[PBE] ZnPtF6 (R-3) (remark: without LO-TO splitting): highest optical phonon frequency at Γ = 583 cm⁻¹
[PET-OMat-S (machine-learned potential)] Ni3Cu3Si2 (Pmm2) (remark: without LO-TO splitting): highest optical phonon frequency at Γ = 332 cm⁻¹
[r2SCAN] Mg3SeTe2 (Imm2), +0.75% (010) biaxial strain (remark: without LO-TO splitting): highest optical phonon frequency at Γ = 282 cm⁻¹
[PET-OMAD-S (machine-learned potential)] ZrVC2 (R-3m) (remark: without LO-TO splitting): highest optical phonon frequency at Γ = 698 cm⁻¹
[MACE-MPA-0 (machine-learned potential)] Ba2TaRuO6 (P4/mmm) (remark: without LO-TO splitting): highest optical phonon frequency at Γ = 615 cm⁻¹
[MACE-MPA-0 (machine-learned potential)] In2BP2As (P3m1) (remark: without LO-TO splitting): highest optical phonon frequency at Γ = 612 cm⁻¹
[SevenNet-l3i5 (machine-learned potential)] SbMnO3 (P63/mmc) (remark: without LO-TO splitting): highest optical phonon frequency at Γ = 525 cm⁻¹
[PET-OMat-S (machine-learned potential)] SrAuAs (P6_3/mmc), +1.5% (10-10) biaxial strain (remark: without LO-TO splitting): highest optical phonon frequency at Γ = 148 cm⁻¹